In on Hf's site near the interface of amorphous HfO2 on amorphous InGa3Zn2O8, 5.7 Å into the amorphous HfO2 from interface 1, at a site bonded to 7 O / TASK (remark: one site in one model; a metastable level in HSE06; the glass itself may hold the carrier; involves a charge at which the stack's own anions bond to each other; the same calculation in HSE06 missed its lab check) / (+1/0) charge transition level above the VBM of amorphous InGa<sub>3</sub>Zn<sub>2</sub>O<sub>8</sub> 0.84 eV
Al-site La near the a-Al<sub>2</sub>O<sub>3</sub>/a-InGa<sub>3</sub>Zn<sub>2</sub>O<sub>8</sub> interface, 0.4 Å into the amorphous InGa3Zn2O8 from interface 1, at a site bonded to 5 O / r2SCAN (remark: one site in one model; a metastable level in HSE06; the glass itself may hold the carrier; includes a wider rearrangement of the stack; involves a charge at which the stack's own anions bond to each other; not converged with the cell's size) / (+2/+1) charge transition level above the VBM of amorphous InGa<sub>3</sub>Zn<sub>2</sub>O<sub>8</sub> 1.45 eV